First-principles data

r2SCAN gives Sn2Ni3CoY4 [Cm] ((010)-plane biaxial strain: -1.5%) a density of states within about 0.2 eV of the Fermi energy of 0.672 states/eV per atom, an E_strain of 4.102 meV atom⁻¹ and an average in-plane stress (tensile positive) of -2.198 GPa.

PET-MAD-S 1.6 (machine-learned potential) gives NbTa2Ti3Ge4 [Amm2] ((001)-plane biaxial strain: +2%) a V/N of 17 Å3/atom.